Crystal  Space group  System  experiment  Theory  Remark  Result
Fe2Co3Si3  Amm2  -  -  LDA  -  orbital moment of the most magnetic element 0.021 μB
CrCuAl2  P4/mmm  -  -  HSE06  -  density of states within about 0.4 eV of the Fermi level 0.301 states/eV per atom; spin polarisation near the Fermi level 10.37 %; largest spin moment on one atom 3.350 μB
Ba$_{2}$MgAu$_{3}$Zn$_{4}$  P$\bar{4}$m2  -  -  r2SCAN  -  lattice constant a 4.473 Å; lattice constant c 11.52 Å
HfZr2Ag  P4/mmm  (110) surface, 11.1 Å film  -  vdW-DF-cx  -  theoretical band gap 0.00 eV
Ca$_{3}$Y  P4/nmm  neutral vacancy on the yttrium sublattice (V$_{\mathrm{Y}}$), 32-atom cell, Ca-rich  -  GAM  doubtful: it includes the strain energy of another functional's geometry  defect formation energy 2.89 eV
HfTi$_{2}$In  P4/mmm  -  -  PBEsol  -  density of states within about 0.4 eV of the Fermi level 1.155 states/eV per atom
In$_{2}$SeS  Imm2  -  -  rVV10  without LO-TO splitting  top optical phonon 270 cm-1
Co$_{6}$Ni$_{3}$Cu  Amm2  -  -  PBEsol  -  net moment 1.19 μB/atom
YNi$_{2}$Al$_{2}$(100) surface  I4/mmm  8.1 Å film  -  LDA  -  theoretical band gap 0.00 eV
AgTl$_{2}$I$_{3}$  R$\bar{3}$  chlorine at the iodine position (Cl$_{\mathrm{I}}$) (1-fold site), 1 in 18  -  HSE06  -  theoretical widest gap near the Fermi level 3.224 eV; theoretical gap between filled and empty levels 3.224 eV
cubic UNi$_{2}$Sn  -  -  -  r2SCAN  -  density of states within about 0.2 eV of the Fermi level 0.971 states/eV per atom; mean Fermi velocity 2.208 10⁵ m/s
ScCo2NiC  P4/mmm  neutral Co-on-Ni antisite, 30-atom cell  -  r2SCAN  -  density of states within about 0.4 eV of the Fermi level 0.640 states/eV per atom
In$_{2}$Ga$_{2}$As$_{3}$Sb(010) surface  Cm  8.4 Å film  -  r2SCAN  -  surface energy 0.46 J/m2
InAlP2  I-42d  (110) surface, 4.0 Å film  Al0.5In0.5P (alloy, F-43m): smallest direct gap 2.61 eV (film, 6e+17 carriers per cm³, p-type cladding layer in laser structure, photoreflectance)  HSE06  -  theoretical smallest direct gap 2.941 eV
monoclinic LaScTa2O8  P2, monoclinic  -  -  MS1  -  mean electron mass 2.52 m_e
FeIrCo$_{4}$(110) surface  Pmmm  4.1 Å film  -  PBEsol+DMFT  not the ground state  theoretical band gap 0.00 eV